Stillinger-Weber (force field) run on Cd₅SSe₃Te (space group R3m, #160) finished: K_0 = 51 GPa
HSE06 run on AgY₃ (space group P4/mmm, #123) finished: calculated E_gap = 0.00 eV